DFT results

a-SiO2 (4.1 OH/nm²), reaction O-[C3H9Si]* + Ta(NtBu)(NMe2)3 → O-Ta(NtBu)(NMe2)2* + [C3H9Si]NMe2 (Ta(NtBu)(NMe2)3 = (tert-butylimido)tris(dimethylamido)tantalum) at a full inhibitor layer of (dimethylamino)trimethylsilane (bound by SiMe3(NMe2) + H* → SiC3H9* + C2H7N; 2.8 per nm²), in-plane cell area 1.45 nm², pressure of the gas 10 Pa / transition-state theory on rev-vdW-DF2//r2SCAN+rVV10 (remark: not checked against measurements; from a constrained structure, not a true saddle; one patch of a glass that a learned potential made; the slab has a lower form; with estimated vibrations) / log10 of the rate constant of the reaction from the adsorbed state in s⁻¹ (250 °C): -14.5
OH-terminated hexagonal La2O3(0001) at a coverage of 10.0 OH nm⁻², reaction [C4H9S]* + MoCl5 → Cl* + [C4H9S]MoCl4 at a full inhibitor layer of butanethiol (bound by BuSH + OH* → C4H9S* + H2O; 5.8 per nm²), less one molecule per cell,, supercell area of 1.20 nm² / optB88-vdW//r2SCAN+rVV10 (remark: not checked against measurements; other bonds change too; the slab has a lower form; the surface has many forms, and lower ones may exist) / reaction energy (from the separated reactants to the separated products): -0.63 eV
bare tungsten(110), reaction SiH2I2 → SiH2I* + I* at a full inhibitor layer of aniline (bound by aniline → C6H6N* + ½ H2; 2.7 per nm²), less one molecule per cell,, in-plane cell area 1.48 nm², pressure of the gas 10 Pa / transition-state theory on optB88-vdW//r2SCAN+rVV10 (remark: not checked against measurements; an upper limit; its electronic state is in doubt; with estimated vibrations) / log10 of the net rate per site in s⁻¹, ignoring competing reactions (250 °C): 4.1 / log10 of the net rate per site in s⁻¹, ignoring competing reactions (400 °C): 4.1 / log10 of the net rate per site in s⁻¹, ignoring competing reactions (550 °C): 4.0
amorphous Al2O3 with 7.2 OH per nm², reaction O-H* + Hf(NMe2)4 → O-Hf(NMe2)3* + HNMe2 (Hf(NMe2)4 = tetrakis(dimethylamido)hafnium) at a full inhibitor layer of bis(dimethylamino)dimethylsilane (bound by SiMe2(NMe2)2 + H* → SiC4H12N* + C2H7N; 1.8 per nm²), 1.11 nm² cell, gas at 10 Pa / transition-state theory on r2SCAN+rVV10 (remark: not checked against measurements; from a constrained structure, not a true saddle; one patch of a glass that a learned potential made; the slab has a lower form; the top may be a constrained point on the way into the layer; with estimated vibrations) / Arrhenius activation energy of the reaction from the adsorbed state (250 °C): 0.37 eV / log10 of the rate constant of the reaction from the adsorbed state in s⁻¹ (250 °C): 4.6 / log10 of the reverse rate constant in s⁻¹ (250 °C): 4.3 / log10 of the reaction probability per collision (250 °C): -9.4
amorphous HfO2 with 6.7 OH per nm², tris(methylcyclopentadienyl)yttrium adsorbed on a full inhibitor layer of (dimethylamino)trimethylsilane (bound by SiMe3(NMe2) + H* → SiC3H9* + C2H7N; 2.5 per nm²), less one molecule per cell,, 1.19 nm² cell / HSE06-D3(BJ)//r2SCAN+rVV10 (remark: not checked against measurements; one patch of a glass that a learned potential made) / molecular adsorption energy (negative if bound): -1.25 eV
W native oxide, modeled as a-WO3 with 4.1 OH/nm², reaction O-H* + HfCl4 → O-HfCl3* + HCl at a full inhibitor layer of trimethoxy(propyl)silane (bound by Si(nPr)(OMe)3 + H* → SiC5H13O2* + CH4O; 2.0 per nm²), less one molecule per cell,, in-plane cell area 1.46 nm², pressure of the gas 10 Pa / transition-state theory on r2SCAN+rVV10 (remark: not checked against measurements; one patch of a glass that a learned potential made; other bonds change too; with estimated vibrations) / Arrhenius activation energy of desorption of the gaseous product (250 °C): 0.37 eV / log10 of the prefactor of desorption of the gaseous product in s⁻¹ (250 °C): 15.9 / log10 of the rate constant of desorption of the gaseous product in s⁻¹ (250 °C): 12.3
bare ruthenium(0001), HfCl4 adsorbed on a full inhibitor layer of 1,3-diisopropylimidazol-2-ylidene (bound by IiPr → C9H15N2* + ½ H2; 1.9 per nm²), less one molecule per cell,, supercell area of 1.57 nm² / transition-state theory on rev-vdW-DF2//r2SCAN+rVV10 (remark: not checked against measurements; with estimated vibrations) / Arrhenius activation energy of molecular desorption (250 °C): 2.68 eV / log10 of the rate constant of molecular desorption in s⁻¹ (150 °C): -14.3 / log10 of the rate constant of molecular desorption in s⁻¹ (250 °C): -8.2 / log10 of the rate constant of molecular desorption in s⁻¹ (350 °C): -4.1
OH-terminated wz-CoO(0001), 5.7 bridge-bonded OH per nm², a model for cobalt's native oxide, bis(ethylcyclopentadienyl)ruthenium adsorbed on a full inhibitor layer of 3-hexyne (bound by hexyne + H* → C6H11*; 2.8 per nm²), less one molecule per cell,, supercell area of 1.40 nm² / rev-vdW-DF2//r2SCAN+rVV10 (remark: not checked against measurements; this method nearly closes the oxide's gap) / molecular adsorption energy (negative if bound): -0.82 eV
clean TiN(100), reaction MoO2Cl2 → MoO2Cl* + Cl* at a full inhibitor layer of methanesulfonic acid (bound by MeSO3H → CH3SO3* + ½ H2; 5.6 per nm²), supercell area of 1.78 nm² / optB88-vdW//r2SCAN+rVV10 (remark: not checked against measurements; from a constrained structure, not a true saddle; its electronic state is in doubt) / transition-state energy (relative to the separated reactants): 4.49 eV / activation barrier (from the adsorbed state): 5.00 eV / shift of the transition-state energy by the inhibitor (inhibited less uninhibited surface, each at its best site): 7.97 eV
GaN(0001) surface terminated by OH on three quarters of the top Ga and by H2O on the remaining quarter, reaction Mo(CO)6 → Mo(CO)5* + CO, in-plane cell area 1.05 nm², pressure of the gas 10 Pa / transition-state theory on ωB97M-V//r2SCAN+rVV10 (remark: r2SCAN+rVV10 missed its lab check on sticking probabilities; the polar slab has an unscreened field; the slab has a lower form) / log10 of the net rate per site in s⁻¹, ignoring competing reactions (150 °C): -11.5 / log10 of the net rate per site in s⁻¹, ignoring competing reactions (250 °C): -9.3 / log10 of the net rate per site in s⁻¹, ignoring competing reactions (350 °C): -7.8 / log10 of the net rate per site in s⁻¹, ignoring competing reactions (450 °C): -6.7
bare copper(111), reaction SiH2(NEt2)2 → C8H21N2Si* + H* (by C-H scission; SiH2(NEt2)2 = bis(diethylamino)silane) at a full inhibitor layer of aniline (bound by aniline → C6H6N* + ½ H2; 5.4 per nm²), less one molecule per cell,, in-plane cell area 1.48 nm², pressure of the gas 10 Pa / transition-state theory on optB88-vdW//r2SCAN+rVV10 (remark: not checked against measurements; assumes that the H is carried off; with estimated vibrations) / log10 of the net rate per site in s⁻¹, ignoring competing reactions (150 °C): -20.6 / log10 of the net rate per site in s⁻¹, ignoring competing reactions (250 °C): -17.2 / log10 of the net rate per site in s⁻¹, ignoring competing reactions (350 °C): -14.9
clean WC(0001) (W-terminated), reaction [C6H5N]H* + Hf(NMe2)4 → [C6H5N]Hf(NMe2)3* + HNMe2 (Hf(NMe2)4 = tetrakis(dimethylamido)hafnium) at a full inhibitor layer of aniline (bound by aniline → C6H6N* + ½ H2; 3.4 per nm²), supercell area of 0.88 nm² / rev-vdW-DF2//r2SCAN+rVV10 (remark: not checked against measurements; crowded by its periodic images; the layer has a lower form) / activation barrier (from the adsorbed state): 0.39 eV